Task: estimate the r²SCAN+rVV10 result for a surface Hf atom (bonded to 6 O, and to N of the adsorbate; 1.5 Å below the adsorbate-free surface's top heavy atom) beside intact adsorbed SiMe2(NMe2)2 on hydroxylated m-HfO2(-111) with terminal and bridging OH coverages of 2.3 and 2.3 nm⁻² (0.76 nm⁻² coverage).
Answer: minimum Hf–O bond length 2.08 angstrom, longest Hf–O bond 2.22 angstrom and r(Hf_surf–N_ads) 2.63 angstrom